Calculated properties

Compound & Case & Theory & Remark & Shortest Co-Co bond length in the cluster [angstrom] & d_min to surface O [angstrom] & sum of the Bader charges of the cluster atoms [e] & Total Hirshfeld spin moment of the cluster [μ_B] & Adhesion energy relative to the free cluster frozen in its supported geometry (positive = bound) [eV] \\
\hline
2-atom cobalt nucleus on α-cristobalite SiO2(101) bearing 4.9 single (non-geminal) silanols per nm² & most stable three-dimensional or standing geometry & r2SCAN+rVV10 & - & 2.17 & 2.04 & 0.18 & 4.0 & 1.41 \\
Co_4 on TiN(111) capped by a full O layer in the would-be N positions, one third of it H-covered & most stable three-dimensional or standing geometry & r2SCAN+rVV10 & an idealized termination & 2.17 & 1.85 & 0.84 & 8.7 & 3.56 \\
Co_4/m-WO3(001) (clean surface) & most stable horizontal arrangement & r2SCAN+rVV10 & - & 2.17 & 1.83 & 2.08 & 8.6 & 7.36 \\
clean IrO2(110) surface with an adsorbed Co_2 cluster & most stable horizontal arrangement & r2SCAN+rVV10 & the thin slab distorts & 2.68 & 1.86 & 1.56 & 5.2 & 7.13 \\